Computed values

When a slab model of the orthorhombic Pca21 ZrO2 (111) surface (free-standing, 6 cation layers) (polar axis c, 1×2 cell, with 2 × (OH⁻ added on the positive face and H⁺ added on the negative face), doped with 2 Al for Zr and 1 O vacancy per 92 Å² cell, dopants in the outermost cation layer at the polarization's negative face) is calculated with r²SCAN+rVV10 (remark: not checked against measurements; includes a lasting rearrangement of the host), the mean doping-induced bond-vector change in cation layer 1 from the positive polar face is 0.00 Å, the mean doping-induced bond-vector change in cation layer 2 from the positive polar face is 0.00 Å, the mean doping-induced bond-vector change in cation layer 3 from the positive polar face is 0.00 Å, the mean doping-induced bond-vector change in cation layer 4 from the positive polar face is 0.02 Å, the mean doping-induced bond-vector change in cation layer 5 from the positive polar face is 0.06 Å and the mean doping-induced bond-vector change in cation layer 6 from the positive polar face is 0.39 Å.

We ran r²SCAN+rVV10 on a free-standing (100) film of 6 cation layers cut from polar orthorhombic (Pca21) Hf0.5Zr0.5O2 (polar axis c, Hf and Zr in alternate planes, 1×2 cell, bare, doped with 2 Sm for Hf and 1 O vacancy per 51 Å² cell, dopants in the outermost cation layer at the face with the lower vacuum level before doping) (remark: not checked against measurements; the doped film is only metastable) and found that its mean change on doping in the bond vectors of cation layer 1, counted from the face with the higher vacuum level before doping is 0.01 Å, its mean change on doping in the bond vectors of cation layer 2, counted from the face with the higher vacuum level before doping is 0.02 Å, its mean change on doping in the bond vectors of cation layer 3, counted from the face with the higher vacuum level before doping is 0.03 Å, its mean change on doping in the bond vectors of cation layer 4, counted from the face with the higher vacuum level before doping is 0.13 Å, its mean change on doping in the bond vectors of cation layer 5, counted from the face with the higher vacuum level before doping is 0.35 Å and its mean change on doping in the bond vectors of cation layer 6, counted from the face with the higher vacuum level before doping is 0.86 Å.

When a t-ZrO2 (101) slab in vacuum (P42/nmc, 6 cation layers) (indexed on a 3.6 × 3.6 × 5.2 Å cell, bare, doped with 1 Ti for Zr per 45 Å² cell, dopants in the middle layers) is calculated with r²SCAN+rVV10 (remark: not checked against measurements), the layer-resolved mean bond-vector change on doping, cation layer 1 from either surface, face-averaged is 0.09 Å, the layer-resolved mean bond-vector change on doping, cation layer 2 from either surface, face-averaged is 0.09 Å and the layer-resolved mean bond-vector change on doping, cation layer 3 from either surface, face-averaged is 0.14 Å.